Simulation summary

bilayer of PtSSe (S-Pt-Se from the bottom) on PtSSe (Se-Pt-S from the bottom) sliding from AcB CaB to AcB AbC stacking, atomic planes listed from the bottom, A/B/C for anions and a/b/c for cations by rev-vdW-DF2 (remark: the same calculation in r2SCAN+rVV10 missed its lab check; sensitive to the choice of valence shells) -> width of a shear domain wall (Frenkel-Kontorova model) 2.73 nm